Calculated properties

[LDA] NiAlNO (P4/nmm), (101) slab, 9.4 Å thick (remark: doubtful: it includes the strain energy of another functional's geometry): surface energy = 0.92 J/m²
[PET-OMat-S (machine-learned potential)] TiNb2Mo4Al (R-3m), (10-10) slab, 5.2 Å thick: surface energy = 2.33 J/m²
[PET-MAD-S 1.6 (machine-learned potential)] MoIr3 (P6_3/mmc), (10-10) slab, 9.5 Å thick: surface energy = 3.11 J/m²
[r²SCAN] RuCoNi2 (R-3m), (10-10) surface, 4.4 Å film (remark: doubtful: it includes the strain energy of another functional's geometry): surface energy = 2.49 J/m²